Computed values

ZnCoSe<sub>2</sub> (P-4m2) was studied in optB88-vdW (remark: not the ground state), where its density of states N(E) averaged over approximately E<sub>F</sub> ± 0.2 eV equals 0.667 states/eV per atom, its mean carrier speed at the Fermi energy equals 2.134 10⁵ m/s, its degree of spin polarisation around E<sub>F</sub> equals -21.00 % and its maximum local spin moment equals 2.103 μB.

AgAuNiSn (P3m1) (external pressure of 5 GPa) was studied in DFT (r2SCAN), where its density of states N(E) averaged over approximately E<sub>F</sub> ± 0.2 eV equals 0.349 states/eV per atom.

Cr<sub>4</sub>RhPt (F-43m) was studied in DFT (r2SCAN), where its V/N equals 12.3 Å^3/atom.

Within hybrid DFT (HSE06), KAgMnCl6 (P312) is found to have an electron band mass of 4.61 mₑ.